carbon dioxide (No. 136) by MACE-MPA-0+D3(BJ) (machine-learned potential) (remark: doubtful: it relaxed to a cell whose proportions differ from the given one's by over 8%) => ΔE (vs. Pa-3 phase) 6.00 meV atom⁻¹
MoO2 (Pbcn) by WC (remark: doubtful: it includes the strain energy of another functional's geometry) => ΔE (vs. Pa-3 phase) -264.4 meV atom⁻¹